First-principles data

* Fe₄B₆O₁₂S (Cm): r²SCAN+U electron density of states mass 22 m_e, effective density of conduction states at 300 K 2.5e+21 per cm³, distance to the next conduction band of its spin 0.05 eV, distance to the conduction bottom of the other spin 0.01 eV, hole mass 20 m_e, hole density of states mass 15 m_e
* GdFrSe₂ (R3̄m): r²SCAN+rVV10 energy above hull 0.0 meV/atom, density 6.68 g/cm³, formation energy with spin-orbit coupling -1.969 eV/atom
* Sr4AuN2 (Cmcm): r²SCAN+rVV10 electrons per atom (filled shells, Au 5d) 9.9, band centre from the Fermi level (filled shells, Au 5d) -4.98 eV, electrons per atom (filled shells, N 2p) 4.8, band centre from the Fermi level (filled shells, N 2p) -1.52 eV
* NbTi₂Se₄ (C2/m): DFT (r2SCAN) field gradient Vzz (Ti) -3.18 ×10²¹ V/m², field gradient's asymmetry (Ti) 0.28, quadrupole coupling size (Ti) 19.0 MHz, highest NQR line (Ti) 4.04 MHz, field gradient Vzz (Nb) -3.14 ×10²¹ V/m², field gradient's asymmetry (Nb) 0.53
* OsCs₂Br₂Cl₄ (I4/mmm): r²SCAN+rVV10 electron mass (in the ab plane) 18 m_e, electron mass (along c) 11 m_e
* RbCoBr4 (I41/amd): r²SCAN+U+rVV10 distance to the next valence band of its spin 0.01 eV
* V₂TaO₆ (P1): r²SCAN+U shifted to the HSE06 gap refractive index at 589 nm (at 58° from c) 2.26, refractive index at 589 nm (at 32° from c) 2.41, refractive index at 589 nm (at 44° from a) 2.58
* Mo₅Ta₂Ti₅ (C2/m): DFT (r2SCAN) colour CIELAB (L*) 81, colour CIELAB (a*) 1, colour CIELAB (b*) 2, colour CIELAB (C*) 3
* C₁₄H₁₅Cl₂NS (P1̄): r²SCAN with spin–orbit coupling valence spin splitting 0.00 meV, valence spin splitting coefficient α 0.00 eV Å, conduction spin splitting 0.00 meV, conduction spin splitting coefficient α 0.00 eV Å
* Ru₂CeCP (Cmcm): DFT (r2SCAN) elastic constant (C44) 61.3 GPa, elastic constant (C55) 92.5 GPa, elastic constant (C66) 78.8 GPa
* AuYS₂ (P6₃/mmc): r²SCAN+rVV10 distance to the next valence band 0.00 eV
* Na₃Cu(NO₃)(P₂O₇)·3H₂O (P2₁/m): DFT (r2SCAN) distance to the next valence band of its spin 0.02 eV
* C₁₄H₁₄CdN₆O₃S₂ (C2/c): r²SCAN+rVV10 volume 10.8 Å³ per atom
* Al₃CoEr₂ (P6₃/mmc): DFT (r2SCAN) (remark: 4f moments left out) log moment slope with log volume 2.77, hydrostatic bulk modulus 91.9 GPa
* Cr₂Sc₂O₇ (C2/m): hybrid DFT (HSE06) calculated least direct gap 3.46 eV
* K2PtO2 (Immm): DFT (r2SCAN) mean Bader basin volume (K) 17.5 Å³, mean Bader basin volume (Pt) 20.2 Å³, mean Bader basin volume (O) 13.4 Å³
* Co₄MnMo (F4̄3m): DFT (r2SCAN) electrons per atom (filled shells, Mo 4d) 5.4, band centre from the Fermi level (filled shells, Mo 4d) -3.01 eV, electrons per atom (filled shells, Mn 3d) 5.6, band centre from the Fermi level (filled shells, Mn 3d) -2.79 eV, electrons per atom (filled shells, Co 3d) 7.8, band centre from the Fermi level (filled shells, Co 3d) -3.04 eV
* MoRb₃F₇ (Cm): r²SCAN+U site moments (Mo) 1.18 μB
* TaMo (Pm-3m): DFT (r2SCAN) plasma frequency 8.08 eV, rms Fermi velocity 8.66 ×10⁵ m/s, resistivity times mean free path 6.88 ×10⁻¹⁶ Ω m²
* Ga₃Pd (Cmcm): DFT (r2SCAN) permittivity at 633 nm (ε1) -4.9, permittivity at 633 nm (ε2) 32
* MoULi₂O₆ (P1): r²SCAN+U distance to the next valence band of its spin 0.04 eV
* Pu₂PdKSe₄ (Cmcm): r²SCAN+rVV10 magnetisation 0.52 T, spin polarisation at Fermi level 65 %
* GaIn₅Y₂ (Pbam): DFT (r2SCAN) reflectance (450 nm) 69 %, reflectance (550 nm) 73 %, reflectance (633 nm) 71 %, reflectance (650 nm) 71 %
* UOs4B4 (I41/acd): DFT (r2SCAN) states at the Fermi level per eV per atom of its element (U 6d) 0.041, states at the Fermi level per eV per atom of its element (U 5f) 0.65, states at the Fermi level per eV per atom of its element (Os 5d) 0.11, states at the Fermi level per eV per atom of its element (B 2p) 0.026